Calculated properties

[a mean-field microkinetic model on rev-vdW-DF2 (worse than guessing on published processes)] thermal ALD of RuAl on Al/Ru-terminated RuAl(110) from Ru(EtCp)2, then AlH3(N(CH3)3), doses: 10 Pa for 2 s then 100 Pa for 10 s, with 5 s purges (remark: this model missed its lab check; the model has no sink for the precursor's carbon, so any that stays limits growth; the cycles deposit an excess of the co-reactant's metal, with solid AlN favoured; the co-reactant alone keeps depositing its own metal): net Al growth per cycle (200 °C) = 1.1e+07 atoms/nm², net Ru growth per cycle (200 °C) = 0.00 atoms/nm²